Relaxed structures from a DFT study of Al on Zn's site at the threading edge (a-type) dislocation in ZnO (P63mc)

They can include metastable forms and reference structures, such as a clean host or a free molecule. Learned potentials proposed many of the starting structures, and made any amorphous part.

The defect in the dipole's cell (AlO340Zn339), relaxed in r2SCAN:
680
Lattice="27.3351 0 0 1.646 28.0585 -0.0001 0 0 10.4225" pbc="T T T"
Zn 22.879 11.296 0.002
Zn 21.323 14.122 0.011
Zn 24.379 14.233 0.012
Zn 19.81 17.001 0.021
Zn 22.829 16.994 0
Zn 25.789 17.316 0.023
Zn 1.453 17.557 0
Zn 18.576 20.186 0.011
Zn 24.065 20.158 0.002
Zn 27.067 20.344 0.02
Zn 2.856 20.479 0
Zn 21.255 22.703 0.032
Zn 17.756 22.949 0.009
Zn 24.796 22.897 0.03
Zn 28.242 23.107 0.001
Zn 22.96 25.5 -0.001
Zn 21.35 19.732 0.111
O 3.357 8.87 1.947
O 11.976 8.854 1.949
O 9.134 9.232 1.933
O 6.193 9.259 1.928
O 4.572 11.992 1.941
O 10.753 11.975 1.941
O 7.671 12.119 1.945
O 22.816 17.034 1.933
O 24.071 20.146 1.944
O 19.634 0.17 1.983
O 23.011 0.191 1.981
O 16.256 0.253 1.981
O 26.442 0.322 1.977
O 12.828 0.445 1.979
O 2.563 0.508 1.977
O 9.398 0.634 1.982
O 5.998 0.657 1.982
O 17.96 2.922 1.974
O 21.323 2.89 1.974
O 24.702 2.939 1.973
O 14.575 3.038 1.974
O 0.791 3.074 1.973
O 11.143 3.245 1.979
O 4.248 3.282 1.978
O 7.697 3.455 1.993
O 19.666 5.642 1.969
O 22.992 5.643 1.969
O 16.335 5.715 1.967
O 26.341 5.721 1.967
O 2.401 5.884 1.966
O 12.969 5.865 1.968
O 5.866 6.188 1.981
O 9.524 6.152 1.98
O 21.328 8.447 1.964
O 18.151 8.5 1.961
O 24.51 8.495 1.964
O 15.018 8.642 1.957
O 27.65 8.643 1.958
O 19.779 11.318 1.961
O 22.876 11.31 1.965
O 16.712 11.461 1.957
O 25.946 11.453 1.962
O 1.623 11.689 1.954
O 13.7 11.689 1.951
O 21.326 14.147 1.965
O 18.288 14.27 1.955
O 24.363 14.257 1.97
O 15.295 14.528 1.953
O 27.358 14.512 1.962
O 3.014 14.769 1.954
O 12.303 14.764 1.95
O 6.097 14.919 1.954
O 9.232 14.917 1.953
O 19.842 17.052 1.966
O 25.765 17.331 1.985
O 16.882 17.363 1.953
O 1.437 17.565 1.964
O 13.871 17.574 1.957
O 4.52 17.714 1.961
O 10.796 17.715 1.957
O 7.66 17.764 1.959
O 21.361 19.969 1.952
O 18.574 20.198 1.965
O 27.065 20.343 1.979
O 15.558 20.368 1.959
O 2.855 20.473 1.965
O 6.047 20.546 1.963
O 12.438 20.488 1.96
O 9.255 20.551 1.962
O 21.274 22.722 2.03
O 17.771 22.932 1.995
O 24.773 22.868 2.011
O 14.348 23.137 1.976
O 28.235 23.084 1.982
O 4.291 23.225 1.973
O 7.645 23.282 1.971
O 10.987 23.253 1.971
O 19.594 25.522 1.995
O 22.964 25.494 1.994
O 26.399 25.63 1.985
O 16.156 25.716 1.984
O 2.522 25.821 1.978
O 12.729 25.908 1.978
O 5.946 25.961 1.976
O 9.337 25.991 1.977
Zn 16.241 2.14 2.592
Zn 19.633 2.053 2.594
Zn 23.023 2.075 2.594
Zn 26.445 2.206 2.592
Zn 12.813 2.334 2.591
Zn 2.565 2.395 2.591
Zn 9.376 2.531 2.593
Zn 6.008 2.552 2.593
Zn 17.983 4.795 2.593
Zn 21.329 4.763 2.594
Zn 24.683 4.813 2.593
Zn 0.738 4.948 2.59
Zn 14.62 4.913 2.59
Zn 11.195 5.12 2.592
Zn 4.187 5.155 2.593
Zn 7.693 5.361 2.597
Zn 19.723 7.504 2.599
Zn 22.933 7.506 2.6
Zn 16.539 7.571 2.596
Zn 26.127 7.575 2.597
Zn 1.921 7.703 2.592
Zn 13.419 7.691 2.592
Zn 4.935 7.894 2.589
Zn 10.4 7.873 2.59
Zn 21.324 10.298 2.605
Zn 24.459 10.345 2.605
Zn 18.196 10.351 2.601
Zn 15.122 10.495 2.594
Zn 27.539 10.493 2.597
Zn 3.217 10.717 2.585
Zn 12.115 10.705 2.584
Zn 6.156 11.084 2.598
Zn 9.172 11.062 2.599
Zn 22.881 13.147 2.608
Zn 19.761 13.157 2.604
Zn 16.696 13.309 2.593
Zn 25.957 13.296 2.603
Zn 1.62 13.54 2.592
Zn 13.706 13.544 2.586
Zn 4.607 13.83 2.597
Zn 10.717 13.816 2.594
Zn 7.665 13.953 2.603
Zn 21.323 15.968 2.622
Zn 18.242 16.108 2.594
Zn 24.394 16.087 2.619
Zn 15.29 16.384 2.59
Zn 27.369 16.362 2.603
Zn 3.034 16.617 2.6
Zn 12.283 16.614 2.594
Zn 6.107 16.767 2.601
Zn 9.213 16.765 2.6
Zn 22.784 18.838 2.617
Zn 19.875 18.887 2.587
Zn 16.992 19.216 2.597
Zn 25.643 19.186 2.618
Zn 1.342 19.42 2.604
Zn 13.957 19.431 2.592
Zn 4.474 19.572 2.597
Zn 7.654 19.623 2.596
Zn 10.829 19.573 2.594
Zn 23.053 21.812 2.559
Zn 19.462 21.906 2.567
Zn 16.008 22.196 2.576
Zn 26.559 22.165 2.582
Zn 2.631 22.332 2.587
Zn 12.64 22.345 2.585
Zn 5.982 22.412 2.59
Zn 9.31 22.416 2.589
Zn 21.272 24.621 2.606
Zn 17.826 24.811 2.595
Zn 24.713 24.751 2.599
Zn 14.395 25.014 2.591
Zn 28.176 24.961 2.593
Zn 4.268 25.101 2.591
Zn 11.013 25.127 2.592
Zn 7.649 25.156 2.593
Zn 19.572 27.418 2.596
Zn 22.971 27.388 2.597
Zn 26.403 27.52 2.594
Zn 16.142 27.606 2.593
Zn 2.524 27.706 2.592
Zn 5.959 27.847 2.592
Zn 12.716 27.795 2.592
Zn 9.338 27.874 2.595
Zn 7.655 8.379 2.769
O 4.918 7.894 4.544
O 10.411 7.871 4.547
O 6.176 11.036 4.546
O 9.149 11.008 4.548
O 19.84 18.85 4.537
O 19.634 2.065 4.584
O 23.022 2.092 4.582
O 16.243 2.155 4.583
O 26.444 2.23 4.58
O 2.564 2.417 4.582
O 12.814 2.351 4.583
O 9.38 2.533 4.588
O 6.004 2.555 4.588
O 17.986 4.809 4.575
O 21.329 4.777 4.575
O 24.68 4.831 4.574
O 14.624 4.927 4.574
O 0.734 4.968 4.573
O 11.193 5.136 4.581
O 4.19 5.175 4.581
O 7.695 5.323 4.599
O 19.725 7.512 4.567
O 22.931 7.515 4.568
O 16.543 7.575 4.563
O 26.121 7.583 4.563
O 1.913 7.707 4.555
O 13.424 7.691 4.555
O 7.648 8.062 4.603
O 21.325 10.302 4.569
O 24.461 10.348 4.568
O 18.194 10.351 4.565
O 15.116 10.486 4.559
O 27.542 10.49 4.563
O 3.221 10.719 4.552
O 12.107 10.702 4.552
O 22.884 13.148 4.57
O 19.76 13.155 4.566
O 16.685 13.297 4.558
O 25.962 13.293 4.569
O 1.628 13.535 4.561
O 13.693 13.534 4.557
O 4.621 13.809 4.556
O 10.699 13.792 4.555
O 7.663 13.929 4.556
O 21.33 15.966 4.583
O 18.234 16.09 4.554
O 24.392 16.084 4.585
O 15.285 16.371 4.561
O 27.363 16.358 4.572
O 3.037 16.604 4.567
O 12.274 16.599 4.562
O 6.108 16.754 4.564
O 9.208 16.75 4.563
O 22.78 18.819 4.557
O 16.993 19.206 4.569
O 25.621 19.189 4.594
O 1.331 19.408 4.579
O 13.956 19.417 4.567
O 4.47 19.563 4.571
O 7.651 19.615 4.569
O 10.827 19.563 4.568
O 23.1 21.827 4.633
O 19.451 21.905 4.611
O 16.001 22.195 4.584
O 26.573 22.166 4.593
O 2.632 22.333 4.582
O 12.638 22.346 4.577
O 5.981 22.415 4.577
O 9.309 22.419 4.576
O 21.273 24.592 4.622
O 17.826 24.817 4.596
O 24.719 24.76 4.604
O 14.396 25.026 4.584
O 28.177 24.978 4.587
O 4.266 25.116 4.581
O 11.013 25.138 4.581
O 7.648 25.168 4.58
O 19.573 27.422 4.594
O 22.971 27.391 4.595
O 26.403 27.54 4.587
O 16.143 27.621 4.586
O 2.523 27.73 4.583
O 12.717 27.808 4.584
O 5.957 27.862 4.583
O 9.338 27.886 4.584
Zn 5.918 6.231 5.143
Zn 9.483 6.179 5.149
Zn 19.632 0.187 5.205
Zn 23.01 0.211 5.202
Zn 16.254 0.272 5.2
Zn 26.444 0.351 5.198
Zn 2.566 0.536 5.196
Zn 12.825 0.467 5.196
Zn 9.398 0.646 5.197
Zn 5.998 0.669 5.197
Zn 17.958 2.937 5.197
Zn 21.323 2.905 5.198
Zn 24.703 2.958 5.195
Zn 0.795 3.097 5.191
Zn 14.573 3.054 5.192
Zn 4.254 3.306 5.188
Zn 11.138 3.264 5.189
Zn 7.696 3.439 5.192
Zn 19.664 5.645 5.193
Zn 22.993 5.648 5.193
Zn 16.329 5.717 5.186
Zn 26.347 5.725 5.184
Zn 2.421 5.89 5.167
Zn 12.952 5.867 5.17
Zn 21.327 8.438 5.202
Zn 18.149 8.489 5.199
Zn 24.51 8.485 5.2
Zn 15.018 8.627 5.194
Zn 27.649 8.629 5.196
Zn 11.985 8.844 5.189
Zn 3.346 8.863 5.189
Zn 6.204 9.216 5.199
Zn 9.116 9.183 5.202
Zn 19.773 11.3 5.21
Zn 22.879 11.292 5.212
Zn 16.7 11.443 5.2
Zn 25.956 11.435 5.207
Zn 1.631 11.676 5.196
Zn 13.693 11.675 5.193
Zn 10.738 11.95 5.192
Zn 4.587 11.969 5.194
Zn 7.672 12.1 5.203
Zn 21.321 14.114 5.217
Zn 18.265 14.244 5.205
Zn 24.378 14.227 5.213
Zn 15.276 14.512 5.194
Zn 27.377 14.499 5.204
Zn 12.286 14.747 5.197
Zn 3.032 14.752 5.202
Zn 6.104 14.909 5.204
Zn 9.227 14.906 5.203
Zn 19.804 17.017 5.2
Zn 22.826 17.005 5.238
Zn 25.787 17.33 5.205
Zn 16.862 17.351 5.2
Zn 1.453 17.554 5.214
Zn 13.857 17.563 5.201
Zn 4.528 17.709 5.208
Zn 10.789 17.71 5.205
Zn 7.66 17.761 5.207
Zn 18.553 20.194 5.2
Zn 24.058 20.155 5.229
Zn 15.544 20.372 5.204
Zn 27.077 20.356 5.21
Zn 2.861 20.481 5.209
Zn 12.434 20.491 5.205
Zn 6.048 20.553 5.207
Zn 9.255 20.557 5.206
Zn 21.266 22.702 5.223
Zn 17.76 22.949 5.21
Zn 24.794 22.895 5.203
Zn 28.245 23.111 5.207
Zn 4.294 23.245 5.203
Zn 14.345 23.155 5.202
Zn 7.646 23.298 5.201
Zn 10.988 23.268 5.201
Zn 19.59 25.533 5.21
Zn 22.962 25.506 5.214
Zn 16.151 25.738 5.202
Zn 26.407 25.661 5.205
Zn 2.528 25.852 5.201
Zn 12.728 25.927 5.199
Zn 5.948 25.983 5.199
Zn 9.338 26.008 5.199
Zn 21.301 19.748 5.333
O 9.134 9.233 7.144
O 6.192 9.26 7.14
O 16.259 0.248 7.193
O 19.636 0.161 7.195
O 23.008 0.181 7.193
O 26.439 0.318 7.189
O 12.828 0.445 7.19
O 2.562 0.508 7.188
O 9.397 0.635 7.193
O 5.998 0.657 7.193
O 17.962 2.919 7.186
O 21.323 2.886 7.186
O 24.701 2.936 7.185
O 14.577 3.036 7.186
O 0.79 3.073 7.184
O 11.143 3.245 7.19
O 4.248 3.282 7.19
O 7.697 3.456 7.204
O 19.666 5.641 7.18
O 22.992 5.643 7.18
O 16.337 5.715 7.179
O 26.339 5.72 7.179
O 2.4 5.884 7.178
O 12.97 5.864 7.179
O 5.866 6.188 7.192
O 9.524 6.152 7.192
O 21.329 8.449 7.176
O 18.153 8.502 7.174
O 24.509 8.497 7.175
O 15.018 8.641 7.169
O 27.648 8.645 7.17
O 3.356 8.87 7.159
O 11.977 8.854 7.16
O 19.784 11.325 7.174
O 22.876 11.317 7.176
O 16.712 11.458 7.167
O 25.941 11.461 7.174
O 1.622 11.688 7.165
O 13.702 11.689 7.163
O 4.571 11.992 7.153
O 10.753 11.975 7.152
O 7.67 12.119 7.156
O 21.341 14.17 7.173
O 18.289 14.26 7.165
O 24.348 14.28 7.175
O 15.298 14.529 7.165
O 27.354 14.51 7.173
O 3.011 14.769 7.166
O 12.305 14.765 7.162
O 6.096 14.92 7.165
O 9.232 14.917 7.164
O 19.831 17.026 7.151
O 22.828 17.2 7.23
O 25.774 17.32 7.174
O 16.887 17.366 7.17
O 1.436 17.568 7.178
O 13.873 17.575 7.167
O 4.519 17.715 7.172
O 10.797 17.715 7.169
O 7.66 17.764 7.17
O 21.383 19.748 7.222
O 24 20.005 7.237
O 18.589 20.201 7.164
O 27.056 20.347 7.177
O 15.555 20.374 7.169
O 2.855 20.476 7.175
O 6.047 20.546 7.174
O 12.438 20.488 7.171
O 9.255 20.551 7.173
O 21.278 22.661 7.233
O 24.777 22.831 7.203
O 17.761 22.934 7.2
O 14.343 23.14 7.186
O 28.24 23.084 7.192
O 4.293 23.226 7.184
O 7.645 23.282 7.182
O 10.986 23.254 7.182
O 19.597 25.506 7.207
O 22.964 25.467 7.21
O 26.399 25.619 7.197
O 16.154 25.716 7.194
O 2.523 25.821 7.189
O 12.728 25.909 7.189
O 5.947 25.962 7.187
O 9.337 25.992 7.188
Zn 19.634 2.046 7.805
Zn 16.243 2.136 7.803
Zn 23.022 2.069 7.805
Zn 26.444 2.204 7.803
Zn 12.814 2.334 7.803
Zn 2.565 2.395 7.803
Zn 9.376 2.531 7.804
Zn 6.008 2.552 7.804
Zn 17.984 4.793 7.804
Zn 21.329 4.76 7.805
Zn 24.682 4.811 7.804
Zn 0.737 4.947 7.801
Zn 14.621 4.912 7.801
Zn 11.195 5.12 7.804
Zn 4.187 5.156 7.804
Zn 7.693 5.361 7.808
Zn 19.724 7.504 7.81
Zn 22.933 7.505 7.811
Zn 16.541 7.572 7.807
Zn 26.126 7.575 7.809
Zn 1.919 7.704 7.803
Zn 13.419 7.69 7.803
Zn 4.934 7.894 7.8
Zn 10.4 7.873 7.801
Zn 21.326 10.299 7.816
Zn 24.458 10.347 7.816
Zn 18.2 10.355 7.811
Zn 15.122 10.493 7.805
Zn 27.535 10.496 7.808
Zn 3.215 10.716 7.796
Zn 12.115 10.705 7.795
Zn 6.155 11.085 7.81
Zn 9.172 11.062 7.81
Zn 19.774 13.167 7.814
Zn 22.882 13.151 7.825
Zn 16.695 13.304 7.805
Zn 25.944 13.305 7.812
Zn 1.618 13.538 7.803
Zn 13.707 13.545 7.797
Zn 4.605 13.83 7.808
Zn 10.717 13.816 7.805
Zn 7.664 13.954 7.814
Zn 21.321 15.986 7.819
Zn 18.234 16.092 7.807
Zn 24.408 16.097 7.824
Zn 15.29 16.385 7.801
Zn 27.376 16.356 7.816
Zn 3.035 16.618 7.812
Zn 12.284 16.615 7.805
Zn 6.107 16.767 7.812
Zn 9.213 16.765 7.811
Zn 19.777 18.831 7.83
Al 22.766 18.881 7.811
Zn 16.984 19.226 7.803
Zn 25.699 19.154 7.836
Zn 1.344 19.426 7.812
Zn 13.955 19.432 7.805
Zn 4.474 19.573 7.809
Zn 7.653 19.622 7.807
Zn 10.829 19.573 7.806
Zn 19.426 21.922 7.795
Zn 23.093 21.894 7.8
Zn 15.998 22.202 7.791
Zn 26.579 22.167 7.805
Zn 2.636 22.334 7.8
Zn 12.637 22.347 7.797
Zn 5.983 22.412 7.801
Zn 9.309 22.417 7.801
Zn 21.267 24.589 7.81
Zn 24.72 24.734 7.805
Zn 17.82 24.813 7.808
Zn 14.393 25.016 7.803
Zn 28.18 24.961 7.806
Zn 4.27 25.102 7.803
Zn 11.012 25.128 7.804
Zn 7.649 25.156 7.804
Zn 19.574 27.408 7.807
Zn 22.97 27.371 7.808
Zn 26.401 27.513 7.805
Zn 16.142 27.606 7.804
Zn 2.524 27.706 7.803
Zn 5.959 27.847 7.803
Zn 12.716 27.796 7.803
Zn 9.338 27.874 7.806
Zn 7.655 8.38 7.98
O 22.783 18.811 9.584
O 19.635 2.064 9.794
O 23.022 2.09 9.793
O 16.243 2.154 9.793
O 26.443 2.229 9.79
O 2.563 2.416 9.793
O 12.814 2.351 9.794
O 9.38 2.533 9.8
O 6.003 2.555 9.799
O 17.987 4.809 9.786
O 21.329 4.777 9.786
O 24.68 4.831 9.785
O 14.624 4.927 9.785
O 0.733 4.968 9.784
O 11.193 5.136 9.793
O 4.19 5.175 9.792
O 7.695 5.323 9.81
O 19.725 7.512 9.778
O 22.931 7.516 9.779
O 16.544 7.575 9.774
O 26.121 7.584 9.774
O 1.912 7.707 9.766
O 13.424 7.691 9.767
O 4.918 7.894 9.755
O 10.411 7.871 9.759
O 7.648 8.062 9.814
O 21.326 10.303 9.78
O 24.46 10.349 9.779
O 18.195 10.352 9.775
O 15.117 10.487 9.771
O 27.541 10.491 9.773
O 3.221 10.719 9.763
O 12.107 10.702 9.763
O 6.176 11.036 9.757
O 9.149 11.008 9.759
O 19.764 13.158 9.775
O 22.885 13.153 9.785
O 16.687 13.298 9.77
O 25.959 13.295 9.776
O 1.628 13.535 9.773
O 13.695 13.535 9.768
O 4.621 13.81 9.767
O 10.7 13.793 9.766
O 7.664 13.929 9.767
O 21.322 15.966 9.766
O 18.241 16.092 9.767
O 24.404 16.082 9.775
O 15.289 16.373 9.771
O 27.363 16.358 9.785
O 3.037 16.605 9.778
O 12.276 16.6 9.773
O 6.108 16.754 9.775
O 9.209 16.751 9.774
O 19.861 18.835 9.77
O 17.012 19.21 9.773
O 25.621 19.167 9.799
O 1.324 19.411 9.786
O 13.965 19.418 9.779
O 4.467 19.563 9.782
O 7.651 19.616 9.78
O 10.83 19.563 9.779
O 23.097 21.832 9.824
O 19.44 21.91 9.822
O 15.999 22.195 9.796
O 26.567 22.157 9.81
O 2.63 22.332 9.793
O 12.638 22.346 9.789
O 5.98 22.415 9.788
O 9.309 22.419 9.787
O 21.272 24.586 9.821
O 17.825 24.816 9.807
O 24.718 24.75 9.806
O 14.396 25.025 9.796
O 28.174 24.973 9.799
O 4.265 25.114 9.793
O 11.013 25.138 9.792
O 7.647 25.167 9.791
O 19.574 27.42 9.804
O 22.971 27.387 9.804
O 26.402 27.537 9.797
O 16.143 27.621 9.798
O 2.522 27.727 9.794
O 12.717 27.808 9.796
O 5.956 27.861 9.794
O 9.337 27.886 9.796
Zn 19.633 0.185 10.416
Zn 23.009 0.21 10.412
Zn 16.255 0.271 10.41
Zn 26.443 0.349 10.409
Zn 2.565 0.535 10.408
Zn 12.825 0.467 10.408
Zn 9.397 0.645 10.408
Zn 5.997 0.669 10.408
Zn 17.959 2.936 10.408
Zn 21.323 2.904 10.409
Zn 24.702 2.957 10.405
Zn 0.794 3.097 10.402
Zn 14.573 3.054 10.403
Zn 4.254 3.306 10.399
Zn 11.138 3.264 10.4
Zn 7.696 3.438 10.403
Zn 19.664 5.646 10.404
Zn 22.993 5.648 10.404
Zn 16.33 5.717 10.397
Zn 26.347 5.725 10.395
Zn 2.421 5.89 10.377
Zn 12.952 5.867 10.381
Zn 5.918 6.231 10.355
Zn 9.483 6.179 10.36
Zn 21.327 8.44 10.413
Zn 18.15 8.491 10.409
Zn 24.51 8.486 10.412
Zn 15.018 8.627 10.405
Zn 27.648 8.63 10.406
Zn 11.985 8.844 10.4
Zn 3.346 8.863 10.401
Zn 6.203 9.216 10.41
Zn 9.116 9.183 10.413
Zn 19.774 11.304 10.419
Zn 16.701 11.443 10.412
Zn 25.955 11.438 10.417
Zn 1.631 11.675 10.408
Zn 13.694 11.675 10.404
Zn 10.738 11.95 10.404
Zn 4.587 11.969 10.405
Zn 7.672 12.1 10.414
Zn 18.267 14.244 10.418
Zn 15.278 14.514 10.405
Zn 27.376 14.496 10.416
Zn 12.287 14.748 10.408
Zn 3.032 14.753 10.413
Zn 6.104 14.909 10.415
Zn 9.227 14.906 10.414
Zn 16.867 17.355 10.407
Zn 13.86 17.562 10.414
Zn 4.527 17.709 10.42
Zn 10.791 17.709 10.417
Zn 7.66 17.761 10.418
Zn 15.557 20.368 10.419
Zn 12.439 20.489 10.416
Zn 6.047 20.552 10.418
Zn 9.256 20.556 10.417
Zn 4.292 23.244 10.415
Zn 14.345 23.154 10.416
Zn 7.645 23.297 10.413
Zn 10.988 23.267 10.413
Zn 19.592 25.531 10.421
Zn 16.151 25.738 10.415
Zn 26.403 25.658 10.418
Zn 2.525 25.849 10.414
Zn 12.728 25.926 10.411
Zn 5.947 25.982 10.411
Zn 9.337 26.008 10.411
